compound, space group, theory, unscreened plasma energy of free electrons [eV], lowest plasmon [eV], plasmonic quality −ε1/ε2 at 633 nm, sunlight absorbed by an opaque piece [%], daylight through a 10 nm film [%], width of hyperbolic range [eV]
La5In, P-62m, r²SCAN, 2.63, 9.83, 0.48, 29, 18, 0.00